triclinic LiC₃H₂N₇·H₂O (space group P-1) / diffusion Monte Carlo on cohesion (with LDA's fixed nodes) / cohesive energy E_coh from diffusion quantum Monte Carlo 4.55 eV atom⁻¹
orthorhombic ordered MgSe₀.₈S₀.₂ (space group Immm) / diffusion Monte Carlo on cohesion (with LDA's fixed nodes) / cohesive energy E_coh from diffusion quantum Monte Carlo 3.62 eV atom⁻¹
BaTe3 (space group P-421m) / diffusion Monte Carlo on cohesion (with LDA's fixed nodes) / cohesive energy E_coh from diffusion quantum Monte Carlo 3.37 eV atom⁻¹
monoclinic calcium thiocyanate (Ca(SCN)₂) (space group C2/c) / diffusion Monte Carlo on cohesion (with LDA's fixed nodes) / cohesive energy E_coh from diffusion quantum Monte Carlo 5.16 eV atom⁻¹
Li3P11 (space group Cm) / diffusion Monte Carlo on cohesion (with LDA's fixed nodes) / cohesive energy E_coh from diffusion quantum Monte Carlo 3.30 eV atom⁻¹
monoclinic NaCaMgAlSi₄O₁₂ (space group C2) / diffusion Monte Carlo on cohesion (with LDA's fixed nodes) / cohesive energy E_coh from diffusion quantum Monte Carlo 6.173 eV atom⁻¹
KNaSO4 (space group P3m1) / diffusion Monte Carlo on cohesion (with LDA's fixed nodes) / cohesive energy E_coh from diffusion quantum Monte Carlo 4.26 eV atom⁻¹
chalcopyrite magnesium germanium arsenide / diffusion Monte Carlo on cohesion (with LDA's fixed nodes) / cohesive energy E_coh from diffusion quantum Monte Carlo 3.15 eV atom⁻¹
tetragonal RbLiS (space group P4/nmm) / diffusion Monte Carlo on cohesion (with LDA's fixed nodes) / cohesive energy E_coh from diffusion quantum Monte Carlo 3.18 eV atom⁻¹
rhombohedral Na₂ZrBr₆ (space group R-3) / diffusion Monte Carlo on cohesion (with LDA's fixed nodes) / cohesive energy E_coh from diffusion quantum Monte Carlo 3.587 eV atom⁻¹
hexagonal Al₄SiC₄ (space group P6₃mc) / diffusion Monte Carlo on cohesion (with LDA's fixed nodes) / cohesive energy E_coh from diffusion quantum Monte Carlo 5.68 eV atom⁻¹
SrCaGe (space group Pnma) / diffusion Monte Carlo on cohesion (with LDA's fixed nodes) / cohesive energy E_coh from diffusion quantum Monte Carlo 3.15 eV atom⁻¹
orthorhombic calcium sulfate (CaSO₄) (space group Pnma) / diffusion Monte Carlo on cohesion (with LDA's fixed nodes) / cohesive energy E_coh from diffusion quantum Monte Carlo 4.97 eV atom⁻¹; vs experiment: CaSO4 (Cmcm): cohesive energy 2887.8 kJ/mol (298.15 K, enthalpy of atomisation at 298 K)
rhombohedral Cs₂Ba₂O₃ (space group R-3m) / diffusion Monte Carlo on cohesion (with LDA's fixed nodes) / cohesive energy E_coh from diffusion quantum Monte Carlo 3.96 eV atom⁻¹
Ba2CaP2 (space group P21/c) / diffusion Monte Carlo on cohesion (with LDA's fixed nodes) / cohesive energy E_coh from diffusion quantum Monte Carlo 3.74 eV atom⁻¹
tetragonal ordered AlSb₀.₅P₀.₅ (space group P-4m2) / diffusion Monte Carlo on cohesion (with LDA's fixed nodes) / cohesive energy E_coh from diffusion quantum Monte Carlo 3.67 eV atom⁻¹
orthorhombic yttrium borate (YBO₃) (space group Cmcm) / diffusion Monte Carlo on cohesion (with LDA's fixed nodes) / cohesive energy E_coh from diffusion quantum Monte Carlo 7.18 eV atom⁻¹
monoclinic Sr₂(CN₂)Cl₂ (space group C2/m) / diffusion Monte Carlo on cohesion (with LDA's fixed nodes) / cohesive energy E_coh from diffusion quantum Monte Carlo 5.13 eV atom⁻¹
rock-salt potassium chloride / diffusion Monte Carlo on cohesion (with LDA's fixed nodes) / cohesive energy E_coh from diffusion quantum Monte Carlo 3.35 eV atom⁻¹; vs experiment: cohesive energy 154.6 kcal/mol
wurtzite lithium bromide / diffusion Monte Carlo on cohesion (with LDA's fixed nodes) / cohesive energy E_coh from diffusion quantum Monte Carlo 3.31 eV atom⁻¹; vs experiment: LiBr (Fm-3m): cohesive energy 3.25 eV per atom (from formation heats)
tetragonal ammonium dihydrogen phosphate (NH₆PO₄) (space group I-42d) / diffusion Monte Carlo on cohesion (with LDA's fixed nodes) / cohesive energy E_coh from diffusion quantum Monte Carlo 4.08 eV atom⁻¹
tetragonal yttrium oxytelluride (Y₂O₂Te) (space group I4/mmm) / diffusion Monte Carlo on cohesion (with LDA's fixed nodes) / cohesive energy E_coh from diffusion quantum Monte Carlo 6.62 eV atom⁻¹
monoclinic silicon diselenide (SiSe₂) (space group P2₁/c) / diffusion Monte Carlo on cohesion (with LDA's fixed nodes) / cohesive energy E_coh from diffusion quantum Monte Carlo 3.768 eV atom⁻¹; vs experiment: SiSe2 (phase not stated): cohesive energy 3.61 eV per atom (heats of formation)
rock-salt MgSe (space group Fm-3m) / diffusion Monte Carlo on cohesion (with LDA's fixed nodes) / cohesive energy E_coh from diffusion quantum Monte Carlo 3.56 eV atom⁻¹; vs experiment: MgSe (phase not stated): cohesive energy 662 kJ/mol, or 3.43 eV per atom (heats of formation)